[r²SCAN+rVV10] K2PdVSe4 (Fddd): CIE L* = 60, CIELAB red-green coordinate a* = 1, b* coordinate in CIELAB colour space = 3, C* value in CIELAB color space = 3
[r²SCAN+rVV10] Ca10Bi4O3 (I4/mmm): CIE L* = 56, CIELAB red-green coordinate a* = -5, b* coordinate in CIELAB colour space = -12, C* value in CIELAB color space = 13
[DFT (r2SCAN)] C40 TiSi2 (P6222): CIE L* = 73, CIELAB red-green coordinate a* = 4, b* coordinate in CIELAB colour space = 3, C* value in CIELAB color space = 5
[DFT (r2SCAN)] TiCr2B4 (Immm): CIE L* = 76, CIELAB red-green coordinate a* = 4, b* coordinate in CIELAB colour space = 5, C* value in CIELAB color space = 6